DFT results

According to r2SCAN+rVV10, the reaction Hf-O + HCl → Hf-Cl + H-O of one molecule with one Hf-O bond in amorphous phase of Hf$_{2}$Si$_{2}$O$_{5}$N$_{2}$ (at one 2.33 Å bond picked as typical, with the attacked Hf bonded to 5 O and 3 N, and the leaving O to 1 Si and 2 Hf at angles of 92° and 100° to the bond, in the product) (remark: a learned potential made the glass; other bonds change too; the molecule falls apart with no barrier) has a Bader charge of the attacked Hf of 2.53 e, a Bader charge of the leaving O of -1.46 e, a Bader charge of the molecule's Cl of -0.71 e and a Bader charge of the transferred H of 0.64 e.